Simulation summary

Within optPBE-vdW, Al5Cu2Ni2Co (#99) is found to have a net moment of 0.05 μB/atom.